r²SCAN+rVV10 predicts that the (10-12) surface of Ti5Sn3 (P63/mcm) has a WF of 4.33 eV.
GGA-PBEsol predicts that cubic Cu$_3$TiTe$_4$(100) (P$\bar{4}$3m) has a WF of 4.78 eV.
r²SCAN gives the (10-14) surface of PrGeO (R-3m) a WF of 3.45 eV.
r²SCAN gives orthorhombic Au$_2$ZnAl$_2$(013) (Pmmn) a WF of 4.29 eV.
r²SCAN gives the (11-21) surface of β-Nb2C (P-31m) a WF of 4.30 eV.
r²SCAN+rVV10 gives cubic Sc$_2$OsPd(311) (Fm$\bar{3}$m) a WF of 3.57 eV.
r²SCAN gives the (100) surface of BaInGeF (P4/nmm) a WF of 3.18 eV.
r²SCAN+rVV10 gives monoclinic Hf$_2$Se$_3$(010) (Cc) a WF of 4.34 eV.
r²SCAN predicts that orthorhombic HfPtSi(013) (Pnma) has a WF of 4.36 eV.
r²SCAN predicts that the (010) surface of Mg2CdIn5 (Pbam) has a WF of 3.90 eV.
r²SCAN gives triclinic V$_{13}$Re$_2$(131) (P$\bar{1}$) a WF of 4.77 eV.
r²SCAN predicts that CrB-type HfAl(112) has a WF of 4.01 eV.
GGA-PBEsol gives the (101) surface of YCu2Si2 (I4/mmm) a WF of 3.25 eV.
r²SCAN gives the (012) surface of Ag3Sb (Pmmn) a WF of 4.24 eV.
r²SCAN+rVV10 predicts that orthorhombic BiIn$_2$Te$_3$(001) (Immm) has a WF of 4.50 eV.
r²SCAN gives orthorhombic Fe$_2$CoSn$_3$(010) (Cmmm) a WF of 4.33 eV.